Simulation summary

- Li<sub>3</sub>MoO<sub>4</sub> [Pmmn]: r²SCAN+U ΔH<sub>f</sub> -2.22 eV atom⁻¹